DFT results

At the r²SCAN+D3(BJ) level, Sr2CdS3 (Immm) (remark: doubtful) shows a m_h* (harmonic average over directions) of 0.683 m_0.

At the r2SCAN meta-GGA level, ScBr2I (Cmcm) (remark: doubtful) shows a m_h* (harmonic average over directions) of 0.597 m_0.

At the GGA-PBEsol level, ordered Al2Se1.5S1.5 (P1) shows a m_h* (harmonic average over directions) of 1.078 m_0, a modulus of rigidity (Hill average) of 20.93 GPa, an aggregate Young's modulus Y (VRH) of 51.38 GPa, a largest normal-mode wavenumber at the simulation cell's Brillouin-zone center of 436.2 cm-1, an alloy formation enthalpy from the Cc parent compounds Al2Se3 and Al2S3 of 4.796 meV/atom and a polycrystalline Poisson's ratio ν (Hill average) of 0.228.

At the r2SCAN meta-GGA level, CsMg2GaSe4 (I-42m) shows a m_h* (harmonic average over directions) of 0.803 m_0.

According to r2SCAN meta-GGA, KCdSbCl6 (P312) (remark: doubtful) has a m_h* (harmonic average over directions) of 5.552 m_0.

At the DFT-LDA level, Ga4SeS3Te2 (Cm) shows a m_h* (harmonic average over directions) of 0.469 m_0 and an alloy formation enthalpy from the I41md parent compounds Ga2Se2Te and Ga2S2Te of 0.646 meV/atom.

According to vdW-DF3-opt1, HfSeH2 (R-3m) has a m_h* (harmonic average over directions) of 0.537 m_0.

According to r2SCAN meta-GGA, Rb2Mg2H4ClF (I4/mmm) has a m_h* (harmonic average over directions) of 0.694 m_0 and a largest normal-mode wavenumber at the simulation cell's Brillouin-zone center of 1066 cm-1.

At the r²SCAN+rVV10 level, ZnCN2 (R-3m) (remark: doubtful) shows a m_h* (harmonic average over directions) of 0.777 m_0.

At the PBEsol+D3(BJ) level, Ba3Sr3As2PBr3 (Cm) (remark: doubtful) shows a m_h* (harmonic average over directions) of 0.663 m_0.

According to PBEsol+D3(BJ), Cd2AgAlTe4 (I-42m) has a m_h* (harmonic average over directions) of 0.225 m_0.

According to r2SCAN meta-GGA, MgBeZn2Te4 (R3m) has a m_h* (harmonic average over directions) of 0.324 m_0.

At the DFT-LDA level, Au3TaTe4 (P-43m) shows a m_h* (harmonic average over directions) of 0.267 m_0, a modulus of rigidity (Hill average) of 18.54 GPa, an aggregate Young's modulus Y (VRH) of 46.99 GPa, a second-order elastic constant C11 of 61.47 GPa and a second-order elastic constant C12 of 19.76 GPa.

At the r2SCAN meta-GGA level, Ba4SbTe2Cl (I4/mmm) shows a m_h* (harmonic average over directions) of 0.411 m_0.

According to r2SCAN meta-GGA, CuInSTe (I212121) (remark: doubtful: the gap is so narrow that the bands may be inverted) has a m_h* (harmonic average over directions) of 0.127 m_0.

According to r2SCAN meta-GGA, Na6OTe2 (P-3m1) (remark: doubtful) has a m_h* (harmonic average over directions) of 1.063 m_0.